[DFT-PBEsol] Ti3O4 [#69]: density of states within about 0.4 eV of the Fermi level = 0.370 states/eV per atom
[DFT-PBEsol] HfTiSe3Te [#11], bismuth substituting for titanium, 1 in every 4 substituted (remark: doubtful: the average over energy may be far from the value at the Fermi level itself, and can even change the other way): density of states within about 0.4 eV of the Fermi level = 0.310 states/eV per atom
[DFT-r2SCAN] La8SnSb3Te4 [#166], neutral lanthanum vacancy (next to 3 Sb and 3 Te), 32 atoms/cell: density of states within about 0.4 eV of the Fermi level = 0.288 states/eV per atom
[BLYP] Y5RhAu4 [P4/mmm], neutral Y vacancy (site 2 of 3), 40-atom cell: density of states within about 0.4 eV of the Fermi level = 0.671 states/eV per atom
[r2SCAN+rVV10] Ag2RhCl6 [#148], neutral rhodium vacancy, 36 atoms/cell: density of states within about 0.4 eV of the Fermi level = 0.636 states/eV per atom
[PBEsol+SOC] Am2AsP [P4/mmm]: density of states within about 0.4 eV of the Fermi level = 1.830 states/eV per atom, largest spin moment on one atom = 5.670 μB, largest orbital moment on one atom, in size = 1.181 μB
[rVV10] Hf2TaSn2Se10 [C2/m]: density of states within about 0.4 eV of the Fermi level = 0.280 states/eV per atom
[HISS] Pd4In3Al [P4/mmm], neutral Pd-on-Al antisite, 32-atom cell: density of states within about 0.4 eV of the Fermi level = 0.264 states/eV per atom